First-principles data

Calculations on PbZn2Sb (space group Pm, monoclinic) with MACE-MPA-0 (machine-learned potential) (remark: doubtful) yield an E_f of 0.11 eV per atom. Calculations on NbSiC2 (space group P3m1, trigonal) with PET-OMat-S (machine-learned potential) yield an E_f of 0.14 eV per atom.